compound	space group	theory	remark	result
GeSi3C4	Cm	GGA-PBEsol	-	lattice constant a 11.58 Å; lattice constant b 3.118 Å; lattice constant c 5.400 Å; density 3.944 g/cm³; mean distance to the nearest neighbour 1.896 Å; β of the conventional cell 117.8 °
Al2SeS	Pmn21	WC	doubtful: it includes the strain energy of another functional's geometry	formation energy -0.74 eV/atom